- barium boride (111) (Pm-3m): r²SCAN+rVV10 E_surf 2.16 J m-2
- Bi2Be3S6 (I-43m): r²SCAN+rVV10 volume 21.7 Å³ per atom
- Ba2AgO3 (Cmcm): r²SCAN G 36 GPa, Young's modulus (Y) 94 GPa
- MgAl6GeP8 (001) (Pm): r²SCAN E_surf 0.83 J m-2
- (H3O)LiSO4 (Pna21), neutral O vacancy, oxygen-rich environment: r²SCAN energy of formation 2.94 eV
- B2 RhGa (Pm-3m), (100) surface: r²SCAN E_surf 1.52 J m-2
- YbAgSn (11-26) (P-6m2): r²SCAN E_surf 0.95 J m-2
- Sb2OSe2 (C2/m): r²SCAN ε∞ (r2SCAN) 9.81